Al (aluminium) (Fm-3m), (111) cleavage through a layer of substitutional As on Al sites, Γ_As = 3.63 nm⁻² (1 per 4 primitive 2D cells), cell charge q = 0, cleaved between atomic planes spaced by 2.30 Å
functional: PBEsol on rescaled r2SCAN geometries
remark: the same calculation in r2SCAN missed its lab check
change in relaxed work of separation per As atom (bulk-to-surface segregation energy, negative if embrittling): -0.58 eV
relative change in relaxed W_sep vs. the pure crystal: -17.0 %